Task: estimate the LC-ωPBE-D3(BJ)/SMD//B3LYP-D4 result for the aqueous cleavage of the Si-N bond of SiF3-N(SiH3)2 (a cluster model of silicon nitride) by HF (1 further explicit water, etchant at 1 mol/L, associative path) (remark: this method missed its lab check).
Answer: Gibbs energy of the third intermediate relative to the separated reactants (adduct, 25 °C) -13.8 kJ/mol and Gibbs energy of the product complex relative to the separated reactants (25 °C) -30.6 kJ/mol

Q: What does harmonic transition-state theory on rev-vdW-DF2 give for the reaction SiH3CH3* → CH3* + SiH3* on Si-terminated PtSi(011) (axes b < a < c) precovered with 4.4 PF3 per nm² (slab cell with a surface area of 1.58 nm²) (remark: this method missed its lab check on clean surfaces' barriers; counts from the reactant's rearranged layer; the search may have missed a lower arrangement of the layer)?
A: The log10 of the reaction probability per collision from the gas (300 °C, if the layer doesn't block it) is -12.6.

Q: What does DFT (PBEsol) give for randomly placed interstitial N atoms in CoSi in P213 (6.2 per 100 lattice sites, begun with parallel moments)?
A: The shortest distance from N to the nearest N is 2.74 Å, the shortest distance from N to the nearest Co is 1.81 Å, the shortest distance from N to the nearest Si is 1.70 Å, the shortest distance from Co to the nearest Co is 2.45 Å, the shortest distance from Co to the nearest Si is 2.13 Å and the shortest distance from Si to the nearest Si is 2.43 Å.

Task: estimate the rev-vdW-DF2 result for gaseous Li4Rb4(OtBu)8 (of the crystal in space group P21, Z = 2 (primitive cell)).
Answer: dipole moment 0.00 D, mean Li-O bond length 1.894 Å, mean Rb-O bond length 2.903 Å, mean bridged Li-Li distance 2.449 Å, mean bridged Li-Rb distance 3.216 Å and mean bridged Rb-Rb distance 4.070 Å

Q: What does DD-PBE0 on HSE06 geometries give for an aluminum–hydrogen defect pair (Al_{Si}–H_{i}) in zircon-type HfSiO4 (charge -1, spin 1/2, about C1 symmetry, nucleus: Si with 4 O at 1.63 to 1.64 Å, 1.95 Å from the atom with the most spin) (remark: this charge is never the stable one)?
A: The net spin on the atom (in its Voronoi cell) is 0.003 electrons.

Q: What does rev-vdW-DF2 give for the reaction Si3H8* → SiH3SiH2SiH2* + H* on Si-terminated Mo3Si(110) precovered with 3.0 CO per nm² (1.35 nm² cell) (remark: this method missed its lab check on clean surfaces' barriers; it may split as it lands)?
A: The activation barrier from the adsorbed reactant is 0.23 eV.

Task: estimate the hybrid DFT (HSE06) result for Pt on In's site in InAl3As4 in P-43m (an ordered alloy) (remark: spin-orbit coupling matters here, and is left out; less sure for a partly filled d or f shell).
Answer: transition level above valence band (+1/0) 0.49 eV, transition level below conduction band (+1/0) 1.66 eV, transition level above valence band (0/-1) 1.10 eV, transition level below conduction band (0/-1) 1.05 eV, transition level above valence band (-1/-2) 1.59 eV and transition level below conduction band (-1/-2) 0.56 eV

Task: estimate the r2SCAN on HSE06 geometries result for an arsenic–scandium defect pair (As_{N}–Sc_{Ga}) in α-GaN (charge +2, spin 1, about Cs symmetry, nucleus: Ga with 3 N at 1.89 to 1.91 Å and 1 As at 2.39 Å, 2.39 Å from the atom with the most spin) (remark: the isotropic part lacks core polarization; in a test radical the isotropic part was over 25% off the all-electron value).
Answer: isotropic ⁶⁹Ga hyperfine coupling a -60.7 MHz and axial ⁶⁹Ga hyperfine coupling b (A∥ = a + 2b) 11.3 MHz

Task: estimate the HISS result for an O vacancy near the interface of amorphous La2O3 on amorphous SiO2 (4.6 Å into the amorphous SiO2 from interface 2, at a site bonded to 2 Si) (remark: one site in one model; the defect moves or rebonds away from this site; not converged with the cell's size; an unsure charge correction; the same calculation in HSE06 missed its lab check).
Answer: transition level above valence band of amorphous La2O3 (+2/0) 4.12 eV

Q: What does harmonic transition-state theory on r2SCAN+rVV10//rev-vdW-DF2 give for the reaction SiH3N(CH3)2* → N(CH3)2* + SiH3* on Si-terminated IrSi(011) (axes b < a < c) precovered with 2.5 CH2CHCH2 per nm² (slab cell with a surface area of 1.57 nm²) (remark: the same calculation in rev-vdW-DF2 missed its lab check on clean surfaces' barriers; the layer rearranges into a higher form than its reference, and a lower one may exist; the path may rise further; any barrier to entering the layer is left out; only an estimate, as no saddle converged; may be too fast, as any rise to the separated fragments isn't counted)?
A: The log10 of the reaction probability per collision from the gas (300 °C, if the layer doesn't block it) is -5.3.

Task: estimate the ωB97X-D3(BJ) result for the gas-phase abstraction Ru(cod)(CO)3 + H → Ru(cyclo[CH2CH2CHCHCH2CHCHCH])(CO)3 + H2 (cod: 1,5-cyclooctadiene).
Answer: C-H distance (reacting bond in the first reactant) 1.10 Å, C-H Mayer bond order (reacting bond in the first reactant) 0.94, Hirshfeld charge on the Ru in the first reactant 0.27 e and Hirshfeld charge on the C at the reaction site in the first reactant -0.07 e

Q: What does PBE0-D4//rev-vdW-DF2 give for the sublimation Ga2(C4H11OSi)2(CH2SiMe3)4(s) → Ga2(C4H11OSi)2(CH2SiMe3)4(g) (C4H11OSi has SMILES C[Si](C)(C)C[O-], CH2SiMe3 has SMILES C[Si](C)(C)[CH2-]) (P-1 phase, molecular solid, 2 formula units in each primitive cell) (remark: the same calculation in rev-vdW-DF2 missed its lab check on differences between like compounds)?
A: The static sublimation energy (no vibrations) is 148.9 kJ/mol, the sublimation enthalpy at 298 K is 145.4 kJ/mol and the D4 dispersion part of the static sublimation energy is 176.9 kJ/mol.

Task: estimate the hybrid DFT (HSE06) result for a-InGaZnO4:H_i (average over 5 sites with 2 In around the site) (remark: a learned potential made the glass; not checked against measurements; in r2SCAN it would probably ionise first at some sites; a larger cell would probably lower r2SCAN's barrier at most sites).
Answer: lowest single-hop barrier (charge -1, from H on metal to a hydroxyl) 1.11 eV

Q: What does LC-ωPBE-D3(BJ)/SMD//B3LYP-D4 give for the aqueous oxidation of the Ge-Si bond of Ge(SiH3)2(OH)-SiH3 (a cluster model of SiGe) by H2O2 (3 further explicit waters, etchant at 1 mol/L, multistep oxidation) (remark: this method missed its lab check; no saddle was found, so a constrained structure stands in for it)?
A: The Gibbs energy of the third transition state relative to the separated reactants (Ge-Si breaks, 25 °C) is 85.3 kJ/mol.

Q: What does PBEsol on HSE06 geometries give for cadmium substituting for zirconium (Cd_{Zr}) in monoclinic ZrO2 (charge -1, spin 1/2, about C1 symmetry, nucleus: Zr with 7 O at 2.10 to 2.17 Å, 2.1 Å from the atom with the most spin) (remark: this charge is never the stable one; the isotropic part is numerically unsure by about 3 MHz; the isotropic part lacks core polarization)?
A: The isotropic ⁹¹Zr hyperfine coupling a is 10.1 MHz.

Task: estimate the r2SCAN with semicore states result for a Zn atom (bonded to 4 O at 1.87 to 2.04 Å) in amorphous gallium-zinc oxide (1:5 Ga:Zn) (pristine, quenched model 5) (remark: such values missed their lab check; a learned potential made the glass).
Answer: quadrupole coupling C_Q of ⁶⁷Zn 27.8 MHz

Q: What does binary-encounter-Bethe (BEB) theory on G0W0 levels//ωB97X-D3(BJ) give for gaseous SnCl4(PMe3) (name: tetrachloro(trimethylphosphine)tin) (remark: this method missed its lab check)?
A: The peak total electron-impact ionization cross section is 30.6 Å².

Task: estimate the ωB97M-V//ωB97X-D3(BJ) result for the dissociation of Cr(C6H6)(CO)3⁺ into Cr(C6H6)(CO)2 and CO⁺ in the gas phase (remark: not checked against measurements; the double hybrid and the other functionals disagree; far from the other functionals; a ground state's spin is unsure).
Answer: dissociation energy at 0 K 9.27 eV

Task: estimate the CCSD(T)//ωB97X-D3(BJ) result for the gas-phase ligand exchange TiH2Cl2 + SiH4 → TiH3Cl + SiH3Cl (remark: not checked against measurements).
Answer: reaction enthalpy at 298 K 130.6 kJ/mol

Q: What does DFT (r2SCAN) give for an O atom (bonded to 2 In and 2 Ga; to 2 In and 1 Ga without the defect; 3.25 Å from the defect) at an O vacancy holding one H (charge -1; as H on metal; the missing O was bonded to 2 In and 1 Ga; nearest metals Ga at 1.7 Å, In at 1.8 Å, In at 2.2 Å, Ga at 3.1 Å and Ga at 3.4 Å) in amorphous 3:2:1 indium-gallium-zinc oxide (remark: not checked against measurements; a learned potential made the glass; it may ionize in a larger cell; metals trap two of the electrons, and in HSE06 such forms are almost never as stable as charge +1; without the cell's charged background, about 0.2 eV higher per unit of positive charge; with the core hole its sign may differ)?
A: The initial-state O 1s binding-energy shift (relative to its element's mean in the defect-free film) is -0.23 eV and the initial-state O 1s binding-energy shift (relative to the same atom without the defect) is -0.08 eV.

Q: What does rev-vdW-DF2 give for CHCHCHCHCHCH(ads) on Rh(100)?
A: The shortest bond from adsorbate C to surface Rh is 2.01 Å and the longest C-C bond length within the adsorbate is 1.47 Å.

Task: estimate the DFT (PBEsol) result for Pca2₁ Hf0.5Zr0.5O2 with Ge on 6.25% and Ce on 6.25% of the cation sites (zero stress, one Hf14Zr14Ge2Ce2O64 SQS supercell, coherent switching path through the t-phase) (remark: not checked against measurements; probably an upper bound).
Answer: switching barrier 13.7 meV per formula unit

Q: What does optB86b-vdW on r2SCAN geometries give for iridium diffusing by the vacancy mechanism in NbAl3 in I4/mmm, tetragonal (substitutional on the Al site, paired with V_Al) (remark: the same calculation in r2SCAN missed its lab check)?
A: The activation energy of diffusion at a fixed vacancy concentration is 1.92 eV.

Task: estimate the hybrid DFT (HSE06) result for a gallium–lanthanum defect pair (Ga_{Al}–La_{Al}) in α-Al2O3 in R-3c, rhombohedral (lowest-energy configuration for each charge state) (remark: its two charges lie on unlike sites or axes; not checked against measurements).
Answer: transition level above valence band (+1/0) 0.84 eV, pressure coefficient of the transition level's height above the valence band (+1/0) -3 meV/GPa and pressure coefficient of the transition level's depth below the conduction band (+1/0) 55 meV/GPa